DFT results

[HSE] Si2N2O [Cmc21], interstitial H, charge 0, spin 1/2, about Cs symmetry, nucleus: N with 3 Si at 1.72 to 1.73 Å, 2.55 Å from the atom with the most spin, mean of 2 alike (remark: this charge is never the stable one): nitrogen-14 hyperfine interaction tensor eigenvalue closest to zero = 4.04 MHz, ¹⁴N A-tensor eigenvalue of intermediate magnitude = 4.05 MHz, principal ¹⁴N hyperfine coupling constant of largest magnitude = 9.74 MHz, part of the ¹⁴N hyperfine constant a_iso due to core-electron spin polarization = -1.62 MHz
[rev-vdW-DF2] gaseous SnF2, the monomer of Sn2F4, from the crystal with space group C2/c, 4 formula units per primitive cell: total dipole moment μ_tot = 3.89 D, lowest harmonic frequency = 178 1/cm
[r²SCAN+rVV10] EtI adsorbed on Mo(110), with half a layer of O in threefold hollows (2×1), not dissociated, surface concentration 0.89E14 cm-2: shortest I_ads–Mo_surf bond distance = 2.95 Å, maximum adsorption-induced I–C bond length change = 0.029 Å, largest-magnitude change in C-C bond length on adsorption (signed) = -0.005 Å, maximum adsorption-induced C–H bond length change = 0.005 Å
[CCSD(T) with measured sublimation enthalpies and rev-vdW-DF2's formation energy of the solid] reaction Pt(MeCp)(CH3)3(g) + SiH4(g) → PtSi(s) + cyclo[C(CH2)CHCHCHCH](g) + 3/2 C2H4(g) + 4 H2(g): ΔH_298K for the reaction = -0.49 eV
[optB88-vdW//r²SCAN+rVV10] clean Ru(0001), reaction Ru(chd)(CO)3 → Ru(chd)(CO)2* + CO* (Ru(chd)(CO)3 = tricarbonyl(1,3-cyclohexadiene)ruthenium) at a full inhibitor layer of butanethiol (bound by BuSH → C4H9S* + ½ H2; 5.7 per nm²), less one molecule per cell,, lateral cell area: 1.57 nm² (remark: not checked against measurements; other bonds change too; the inhibitors move aside, over an unknown barrier; the top may be a constrained point on the way into the layer): apparent barrier (transition state vs. separated reactants) = 0.86 eV, shift of the transition-state energy by the inhibitor, inhibited less uninhibited surface, each at its best site = 4.08 eV
[ωB97M-V/SMD//B3LYP-D4] fourth intermediate in the aqueous cleavage of the Si-N bond of Si(NH2)3-NH2 (a cluster model of silicon nitride) by HF with H3O⁺, 3 further explicit waters, etchant at 1 mol/L, its parts already together, associative path; at this point: adduct: Wiberg bond index of the Si–N bond to the leaving group = 0.91, IAO charge on the central Si atom = 1.78 e, IAO charge q(N) of the leaving atom = -1.02 e, Wiberg bond order (WBO) of the new silicon–oxygen bond = 0.76
[r²SCAN on HSE06 geometries] bixbyite In2O3 [Ia-3], Ru on In's site, charge +2, spin 3/2, on the In site with 6 O at a mean 2.18 Å, about S6 symmetry, nucleus: O with 4 In at 2.10 to 2.26 Å, 4.04 Å from the atom with the most spin, mean of 6 alike: quadrupolar coupling constant χ of oxygen-17 = -1.41 MHz, Voronoi spin population of the atom = 0.024 electrons
[rev-vdW-DF2] reaction NiCp2* → Ni(cyclo[CCHCHCHCH])(Cp)* + H* on Ni/Si-terminated NiSi(111) precovered with 1.9 (Cp) per nm², simulation cell of 1.54 nm² in the surface plane: TS C···H distance (bond cleavage) = 1.57 Å, magnitude of the imaginary vibrational wavenumber at the saddle point, slab kept rigid = 868 1/cm, net Bader charge of the adsorbate at the transition state = -0.86 e, zero-point vibrational energy correction to the forward reaction barrier = -0.19 eV
[PBEsol on r²SCAN geometries] single Al interstitial in borosilicate glass containing four B per 15 Si atoms, q = +1, cell-to-cell mean (remark: not checked against measurements; the glass is a bond-switching model): migration barrier over 10 Å from the lowest-energy site = 2.46 eV
[ωB97M-V//ωB97X-D3(BJ)] gaseous C2H5, name: ethyl radical: adiabatic IP = 7.99 eV
[DD-PBE0 on HSE06 geometries] cubic diamond (C), O at a substitutional site (O_C), charge -1, spin 1/2, about Cs symmetry, nucleus: C with 4 C at 1.47 to 1.55 Å, 1.47 Å from the atom with the most spin, mean of 2 alike: isotropic HFCC for ¹³C = -21.4 MHz, ¹³C anisotropic hyperfine parameter b (A∥ = a + 2b) = 0.97 MHz, Voronoi spin population of the atom = -0.004 electrons
[harmonic transition-state theory on RPBE//rev-vdW-DF2] formation of HN(CH₃)₂* and Si* from SiN(CH₃)₂* and H* on the Ni-terminated (100) facet of delta-Ni₂Si (axis convention b < a < c): common logarithm of the rate constant of the forward reaction in s⁻¹ per site, at 200 °C and unit coverages = -6.1, common logarithm of the rate constant of the forward reaction in s⁻¹ per site, at 300 °C and unit coverages = -2.8, common logarithm of the rate constant of the forward reaction in s⁻¹ per site, at 400 °C and unit coverages = -0.5
[rev-vdW-DF2 on r²SCAN+rVV10 geometries] methylated silica glass (SiCOH) with three Si atoms for every two methyl groups (simulation cell Si₂₇C₁₈O₄₅H₅₄), reaction Si-CH3 + HBr → Si-Br + CH4 of one molecule with one Si-CH3 bond, minimum from a search over such bonds (remark: the same calculation in r2SCAN+rVV10 missed its lab check on reaction energies; the glass is a bond-switching model): final-state energy relative to the free reactant molecule and pristine glass (by-product in the gas phase, negative if exoergic) = -1.04 eV
[scalar-relativistic r²SCAN] isolated neutral C–Cr diatomic system, lowest-energy electronic solution found, classical scattering integral over the repulsive part of the pair potential, Cr impact on C at rest, energy as E_lab (remark: not checked against measurements): nuclear contribution to the stopping cross section at 533 eV = 298 eV Å², nuclear contribution to the stopping cross section at 1599 eV = 524 eV Å², nuclear contribution to the stopping cross section at 5329 eV = 785 eV Å², nuclear contribution to the stopping cross section at 15987 eV = 947 eV Å²
[optB88-vdW//rev-vdW-DF2] dissociation of Ta(NH)F₂* into Ta(NH)F* and F* on N-terminated ε-TaN(10-11) (remark: this method puts whole depositions too far uphill): reaction energy with each species adsorbed separately = -0.20 eV
[transition-state theory on HSE06-D3(BJ)//r²SCAN+rVV10] a-HfO₂ with a surface OH coverage of 6.7 per nm², reaction O-H* + Ru(cymene)(chd) → O-Ru(cymene)(chd·H)* (Ru(cymene)(chd) = (1,3-cyclohexadiene)(p-cymene)ruthenium), 1.19 nm² surface unit cell, gas-phase pressure of 10 Pa (remark: r2SCAN+rVV10 missed its lab check on sticking probabilities; a lower path may exist; one patch of a glass that a learned potential made; the product can fall back, so it assumes a further step that takes 1 s): log10 of the net rate per site in s⁻¹ at 150 °C, for this reaction in the absence of competing ones = -10.3, log10 of the net rate per site in s⁻¹ at 250 °C, for this reaction in the absence of competing ones = -8.6, log10 of the net rate per site in s⁻¹ at 350 °C, for this reaction in the absence of competing ones = -8.6, log10 of the net rate per site in s⁻¹ at 450 °C, for this reaction in the absence of competing ones = -9.6